Simulation summary

| Crystal | Theory | Remark | hop frequency per pathway for crossing the descending step at 25 °C [s⁻¹] | hop frequency per pathway for crossing the descending step at 100 °C [s⁻¹] | hop frequency per pathway for crossing the descending step at 250 °C [s⁻¹] | hop frequency per pathway for crossing the descending step at 400 °C [s⁻¹] |
|---|---|---|---|---|---|---|
| a single Ir adatom at a B step (with a triangular microfacet), with Si in every second site of its edge, of Ir(111) | transition-state theory on RPBE with r2SCAN+rVV10's prefactor | the same calculation in r2SCAN+rVV10 missed its lab check on barriers; the adatom is metastable, as it's lower once it enters or rearranges the surface; the added element's arrangement is assumed | 690 | 57000 | 8.6e+06 | 1.4e+08 |
| Cu/Cu(100), single adatom at a close-packed step with alternating Cu and Ti edge atoms | transition-state theory on r2SCAN+rVV10 with PBEsol's prefactor | this method missed its lab check on barriers; the added element's arrangement is assumed | 11 | 2300 | 1.1e+06 | 3.2e+07 |
| single Ru adatom at a densely packed step edge of Mo(110) | transition-state theory on PBEsol with r2SCAN+rVV10's prefactor | the same calculation in r2SCAN+rVV10 missed its lab check on barriers | 2e-12 | 1.4e-07 | 0.045 | 52 |
| lone rhodium adatom at a B step on Rh(111) whose edge has antimony in every second site | transition-state theory on r2SCAN+rVV10 with PBEsol's prefactor | this method missed its lab check on barriers; the adatom is metastable, as it's lower once it enters or rearranges the surface; the slab's magnetism may be an artefact; the added element's arrangement is assumed | 7.4e-06 | 0.022 | 190 | 29000 |
| isolated Ta adatom at the A-type step (square microfacet) of Ru(0001) | transition-state theory on r2SCAN+rVV10 with PBEsol's prefactor | this method missed its lab check on barriers; the slab's magnetism may be an artefact | 1.6e-08 | 0.00018 | 7.3 | 2600 |